DFT results

BeK4As2 in R-3m, no. 166 | PET-MAD-S 1.6+D3(BJ) (machine-learned potential) (remark: without LO-TO splitting) | highest-frequency Γ mode without LO–TO splitting 809 cm⁻¹
As2SeTe2, 2D sheet | DFT (PBEsol) (remark: without LO-TO splitting) | highest-frequency Γ mode without LO–TO splitting 227 cm⁻¹
PbBr2 in P42/mnm, no. 136 | DFT (PBEsol) (remark: without LO-TO splitting) | highest-frequency Γ mode without LO–TO splitting 149 cm⁻¹
Co3RuSi8 in C2/m, no. 12 | PET-OMat-S (machine-learned potential) (remark: without LO-TO splitting) | highest-frequency Γ mode without LO–TO splitting 355 cm⁻¹
Co8NbW2Ti in P3m1, no. 156 | SevenNet-l3i5 (machine-learned potential) (remark: without LO-TO splitting) | highest-frequency Γ mode without LO–TO splitting 393 cm⁻¹
MnFe in P4/mmm, +1.6% uniaxial strain along [001] | MACE-MPA-0 (machine-learned potential) (remark: without LO-TO splitting) | highest-frequency Γ mode without LO–TO splitting 132 cm⁻¹
Ti2SiGe in P2/m, -2.4% uniaxial strain along [100] | DFT (PBE) (remark: without LO-TO splitting) | highest-frequency Γ mode without LO–TO splitting 340 cm⁻¹
NbTa2TiO8 in Cmmm, no. 65 | MACE-MPA-0 (machine-learned potential) (remark: without LO-TO splitting) | highest-frequency Γ mode without LO–TO splitting 624 cm⁻¹